PdGe<sub>2</sub>TeS<sub>4</sub>Se (P1) (at the lattice parameters of PdPt<sub>2</sub>TeS<sub>4</sub>Se) was studied in DFT-r2SCAN, where its DOS within ~0.2 eV of E<sub>F</sub> equals 0.167 states/eV per atom. YPd<sub>6</sub>Sb (yttrium palladium antimonide) (P4/mmm) was studied in DFT-PBEsol, where its DOS within ~0.2 eV of E<sub>F</sub> equals 0.365 states/eV per atom, its G<sub>VRH</sub> equals 52.89 GPa, its Hill Young's modulus E<sub>H</sub> equals 143.1 GPa, its c<sub>11</sub> equals 257.4 GPa, its c<sub>12</sub> equals 97.49 GPa and its c<sub>13</sub> equals 130.9 GPa. Within optB88-vdW, Nb<sub>2</sub>Ta<sub>2</sub>CN<sub>3</sub> (P3m1) (at the lattice parameters of Nb<sub>2</sub>Mo<sub>2</sub>CN<sub>3</sub>) is found to have a DOS within ~0.2 eV of E<sub>F</sub> of 0.497 states/eV per atom. Within DFT (LDA), the Ti-Ru-Pt compound Ti<sub>3</sub>Ru<sub>4</sub>Pt (Pmmm) is found to have a DOS within ~0.2 eV of E<sub>F</sub> of 0.656 states/eV per atom. Within HISS, LuCo<sub>2</sub>Ge<sub>2</sub> (lutetium cobalt germanide) (I4/mmm) (-3% [001] uniaxial strain) is found to have a DOS within ~0.2 eV of E<sub>F</sub> of 0.185 states/eV per atom, an energy difference ΔE with respect to the unstrained lattice of 10.07 meV/atom and a longitudinal stress in uniaxial tension (+) or compression (−) of -7.377 GPa. Within MS-PBEl, Sn2Si3C4Ge (R3m) is found to have a DOS within ~0.2 eV of E<sub>F</sub> of 0.099 states/eV per atom. WGe (tungsten germanide) (P4/nmm) was studied in WC, where its DOS within ~0.2 eV of E<sub>F</sub> equals 0.199 states/eV per atom and its mean Fermi velocity ⟨v<sub>F</sub>⟩ equals 4.449 10⁵ m/s. HfSTe (R-3m) was studied in PBEsol+SOC, where its DOS within ~0.2 eV of E<sub>F</sub> equals 0.244 states/eV per atom. Ti<sub>2</sub>HfCN<sub>2</sub> (Imm2) was studied in DFT-r2SCAN, where its DOS within ~0.2 eV of E<sub>F</sub> equals 0.359 states/eV per atom, its intraband plasma frequency ω<sub>p</sub> (isotropic average) equals 6.111 eV and its bulk resistivity × MFP, directional mean equals 8.907 10⁻¹⁶ Ω m². Within r²SCAN+SOC, Au<sub>3</sub>GaAlSb<sub>5</sub> (gold gallium aluminum antimonide) (R3m) is found to have a DOS within ~0.2 eV of E<sub>F</sub> of 0.509 states/eV per atom. Within DFT (LDA), Co<sub>4</sub>Al<sub>3</sub>Ge (cobalt aluminum germanide) (P4/mmm) is found to have a DOS within ~0.2 eV of E<sub>F</sub> of 0.680 states/eV per atom, a DOS spin polarization near E<sub>F</sub> of 11.45 % and a maximum spin magnetic moment on a single atom of 0.382 μ_B. the Nb-Al compound NbAl<sub>4</sub> (R-3m) was studied in DFT-HSE06, where its DOS within ~0.2 eV of E<sub>F</sub> equals 0.394 states/eV per atom. Within OFR2, HfTaNbRu3 (P4mm) is found to have a DOS within ~0.2 eV of E<sub>F</sub> of 0.835 states/eV per atom. W3Mo3SnGe (R3) was studied in DFT-HSE06, where its DOS within ~0.2 eV of E<sub>F</sub> equals 0.407 states/eV per atom. YRu2P2 (I4/mmm) (+1.12% shear strain between [100] and [001]) was studied in r²SCAN+SOC, where its DOS within ~0.2 eV of E<sub>F</sub> equals 0.358 states/eV per atom. Within DFT-r2SCAN, the V-Mo compound V<sub>3</sub>Mo<sub>5</sub> (P4/mmm) ((001)-plane biaxial strain: -1%) is found to have a DOS within ~0.2 eV of E<sub>F</sub> of 0.538 states/eV per atom, an energy difference ΔE with respect to the unstrained lattice of 4.227 meV/atom and a mean in-plane stress σ<sub>∥</sub> (positive = tensile) of -4.902 GPa.